Simulation summary

formula & space group & system & theory & isotropic HFCC for ¹³C [MHz] & b(¹³C) (where A∥ = a + 2b) [MHz] & Voronoi spin population of the atom [electrons] \\
\hline
C & Fd-3m & Ge on C's site next to a vacancy of C, charge -1, spin 1/2, about C2h symmetry, nucleus: C with 4 C at 1.53 to 1.56 Å, 1.53 Å from the atom with the most spin, mean of 4 alike & DD-PBE0 on HSE06 geometries & -6.30 & 0.53 & -0.001 \\
4H-SiC & P6$_{3}$mc, No. 186 & vanadium substitutional on Si complexed with a C vacancy, 4H polytype, charge +1, spin 1, on the hexagonal site of C and the hexagonal site of Si, about C3v symmetry, nucleus: C with 4 Si at 1.86 to 1.91 Å, 3.48 Å from the atom with the most spin, mean of 6 alike & DD-PBE0 on HSE06 geometries & 2.69 & 1.41 & 0.022 \\